Calculations on Ba$_2$CuAuO$_4$ (No. 123) with LDA (remark: doubtful: it includes the strain energy of another functional's geometry) yield a formation energy of -1.9 eV per atom.